DFT results

CHfN3Ti3 (P4/mmm) by DFT-PBEsol => min. optical phonon freq. at Γ (imag. as negative) 201.3 cm⁻¹
Y3GaO6 (yttrium gallium oxide) (Cmc2_1), 12 GPa by DFT (r2SCAN) => min. optical phonon freq. at Γ (imag. as negative) 96.39 cm⁻¹, ⟨ε_∞⟩ 3.880, zero-frequency electronic refractive index (directional average) 1.970
AlIn5N3P3 (P3m1) by hybrid DFT (HSE06) => min. optical phonon freq. at Γ (imag. as negative) 36.28 cm⁻¹
CoCN2 (P63/mmc), -1% biaxial strain in the (0001) plane by DFT (r2SCAN) => min. optical phonon freq. at Γ (imag. as negative) 78.53 cm⁻¹
Zr5RuAl4 intermetallic (P4/mmm) by PET-MAD-S 1.6 (machine-learned potential) => min. optical phonon freq. at Γ (imag. as negative) 59.45 cm⁻¹
NbC (niobium carbide) (Cmcm) by PET-OMat-S (machine-learned potential) => min. optical phonon freq. at Γ (imag. as negative) 175.0 cm⁻¹
ordered W0.5Mo0.5SiC2 (P3m1) by DFT-PBEsol => min. optical phonon freq. at Γ (imag. as negative) 73.69 cm⁻¹
Zr2HfN3 (Immm) by DFT-PBEsol => min. optical phonon freq. at Γ (imag. as negative) 140.3 cm⁻¹, electron-phonon coupling constant λ 0.669, conduction-electron mean free path at 300 K 6.152 nm
InBi (P4/nmm), +2.25% shear strain between [100] and [001] by DFT (r2SCAN) (remark: doubtful: it relaxed to a cell whose proportions differ from the given one's by over 8%) => min. optical phonon freq. at Γ (imag. as negative) 40.97 cm⁻¹
Rb2LiIrCl6 (rubidium lithium iridium chloride) (I4/m) by PET-MAD-S 1.6 (machine-learned potential) (remark: doubtful) => min. optical phonon freq. at Γ (imag. as negative) 35.59 cm⁻¹
CsRbHOCl (P1), -0.75% biaxial strain in the (001) plane by DFT (r2SCAN) => min. optical phonon freq. at Γ (imag. as negative) 28.68 cm⁻¹
ordered Mg0.25Hg0.25Zn0.5Te (P3m1), (0001) biaxial strain, ε = -1% by DFT (r2SCAN) => min. optical phonon freq. at Γ (imag. as negative) 23.22 cm⁻¹